Simulation summary

[rev-vdW-DF2] aminated monoclinic HfO2(001) bearing 3.8 μ-NH2 and 3.8 μ-OH per nm², band of the antisymmetric C-H stretch of CH3 bonded to Si (6 modes per cell) at the reacting site after the step N-H* + SiMe3(NMe2) → N-SiMe3* + HNMe2, 1.1 nm² cell (remark: such values missed their lab check in r2SCAN+rVV10; the product may have lower forms): intensity-weighted centroid of the harmonic frequencies = 3002 1/cm
[rev-vdW-DF2] β-Si3N4(0001) with NH2 and NH coverages of 6.0 and 6.0 nm⁻², band of the rock of NH2 bonded to Si (mixed with the Si-N stretch of NH2 bonded to Si; motion of the slab's own bonds; the lower in wavenumber of 2 such; one mode per cell) at the reacting site after the step N-H* + HfBr4 → N-HfBr3* + HBr, 1.5 nm² cell (remark: such values missed their lab check in r2SCAN+rVV10; the product may have lower forms; less sure, as it couples to atoms that were held): ν̃_harm = 804 1/cm
[PBEsol] alpha-cristobalite SiO2 (101) surface carrying 4.9 × 10¹⁴ single silanols/cm², band of the torsion of OH bonded to Hf (one mode per cell) at the reacting site before the step Hf-O-H* + Ti(OMe)4 → Hf-O-Ti(OMe)3* + MeOH (earlier: HfCl4 binds at O-H and loses Cl as HCl, then H2O replaces the grafted group's Cl with OH, releasing HCl (three times)), 1.6 nm² cell (remark: such values missed their lab check in r2SCAN+rVV10; less sure, as it couples to atoms that were held): ν̃_harm = 419 1/cm
[HSE06 at r2SCAN's lattice] α-quartz GeO2, Vac_O–H_i, charge -1, C2 symmetry, local vibrational mode: the 2nd highest of 4, a bend or wag of H across its bond to O (remark: the structure may be metastable in r2SCAN): ν_harm = 1096 1/cm